{"compound": "prereaction complex for the ligand exchange IrH3F3(g) + AlH3(g) → IrH4F2(g) + AlH2F(g)", "system": "quartet", "method": "ωB97X-D3(BJ)", "bond length d_F–Al of the additional bond between the two reacting species [Å]": 1.82, "Mayer bond order of the additional F–Al bond between the two reactants": 0.62, "Hirshfeld group charge Q of the atoms originating from the first reactant [e]": -0.09, "net unpaired spin population on the atoms from the first reactant": 2.03}